InCrNbO7 (space group P-3)
functional: r²SCAN+rVV10
formation enthalpy: -2.1 eV atom⁻¹

GeO2 (space group Ia-3)
functional: r²SCAN
formation enthalpy: -1.6 eV atom⁻¹
experiment: GeO2 (amorphous): formation enthalpy = -128.3 kcal/mol (298 K, glass)

TiV4Ge3 (space group I4/mcm)
functional: r²SCAN
formation enthalpy: -0.4 eV atom⁻¹

CsLaTh2O6 (space group C2/m)
functional: HSE
formation enthalpy: -3.4 eV atom⁻¹

K3Zn2(OH)2F5 (space group C2)
functional: r²SCAN
formation enthalpy: -2.3 eV atom⁻¹

SrLaNiCu2 (space group Cmcm)
functional: r²SCAN
formation enthalpy: -0.1 eV atom⁻¹

Mg5Ag (space group P-6m2)
functional: r²SCAN
formation enthalpy: 0.0 eV atom⁻¹

Ni7Al2O10 (space group P-1)
functional: r²SCAN+U
formation enthalpy: -1.8 eV atom⁻¹

Ga15PbSnSb15 (space group R3m)
functional: r²SCAN+rVV10
formation enthalpy: -0.2 eV atom⁻¹

TiO(NO3)2 (space group Fdd2)
functional: HSE
formation enthalpy: -1.0 eV atom⁻¹

LaIn2GaN4 (space group I-42m)
functional: r²SCAN
formation enthalpy: -0.5 eV atom⁻¹

Ra2InSb2F (space group P-4m2)
functional: r²SCAN+rVV10
formation enthalpy: -1.6 eV atom⁻¹

TaIr7 (space group P4/mmm)
functional: r²SCAN
formation enthalpy: -0.3 eV atom⁻¹

Mn4AlSi3N8 (space group P-4)
functional: r²SCAN
formation enthalpy: -1.0 eV atom⁻¹

Tl2MoO6 (space group P321)
functional: r²SCAN
formation enthalpy: -1.3 eV atom⁻¹

SrMgTe2 (space group R-3m)
functional: r²SCAN+rVV10
formation enthalpy: -1.5 eV atom⁻¹

CeB4 (space group P4/mbm)
functional: GGA-PBEsol
formation enthalpy: -0.6 eV atom⁻¹

Cu3O2(O2) (space group P2_1/c)
functional: r²SCAN+U+rVV10
formation enthalpy: -0.6 eV atom⁻¹

BiInSn6Te8 (space group P4/mmm)
functional: r²SCAN
formation enthalpy: -0.3 eV atom⁻¹

GdHf16Ta(CN2)9N18 (space group P3m1)
functional: r²SCANh
formation enthalpy: -1.3 eV atom⁻¹

Ni2RhGe3 (space group Cmmm)
functional: r²SCAN
formation enthalpy: -0.2 eV atom⁻¹

In7Ga8Al16IrO48 (space group P2)
functional: HSE
formation enthalpy: -2.3 eV atom⁻¹

K2NaAs (space group P63/mmc)
functional: HSE
formation enthalpy: -0.4 eV atom⁻¹

Sr3ONF (space group Imm2)
functional: r²SCAN
formation enthalpy: -2.4 eV atom⁻¹

BaGe(BO3)2 (space group R-3c)
functional: r²SCAN+rVV10
formation enthalpy: -2.6 eV atom⁻¹

Ir3Pt2Bi2Sb4 (space group P-3m1)
functional: r²SCAN+D4
formation enthalpy: -0.3 eV atom⁻¹

Mn4Ir7Ge6 (space group Im-3m)
functional: GGA-PBEsol
formation enthalpy: -0.2 eV atom⁻¹

Sc4Mg2HfTaAs8 (space group Cmmm)
functional: r²SCAN
formation enthalpy: -1.1 eV atom⁻¹

Ba5La3Sb6 (space group P21)
functional: r²SCAN+rVV10
formation enthalpy: -1.4 eV atom⁻¹

CsPbF3 (space group Pnma)
functional: HSE
formation enthalpy: -2.6 eV atom⁻¹

K2W2O7 (space group Cmce)
functional: r²SCAN
formation enthalpy: -2.4 eV atom⁻¹

Mg2HfTiN4 (space group I-4m2)
functional: r²SCAN
formation enthalpy: -1.6 eV atom⁻¹